First-principles data

In the lab, Cu3P (P63cm) shows a formation enthalpy of -129 kJ/mol, or -0.3342 eV/atom (298 K, relative to white phosphorus). SevenNet-l3i5 (machine-learned potential) predicts that trigonal Cu3P (copper(I) phosphide) (#164) has a formation energy of -0.01 eV per atom.
r²SCAN+rVV10 predicts that orthorhombic GaBNP (#25) has a formation energy of 0.40 eV per atom.